monoclinic HfO$_2$ (No. 14), substitutional carbon impurity at the oxygen site, charge +1, spin 1/2, on the O site with 3 Hf at a mean 2.08 Å, about C1 symmetry, nucleus: Hf with 6 O at 2.07 to 2.25 Å and 1 C at 2.20 Å, 2.2 Å from the atom with the most spin
functional: HSE06
remark: the isotropic part lacks core polarization
isotropic component of the ¹⁷⁷Hf hyperfine tensor: -16.6 MHz
¹⁷⁷Hf dipolar HFC A$_{dip}$ (A∥ = A$_{iso}$ + 2A_dip): 1.64 MHz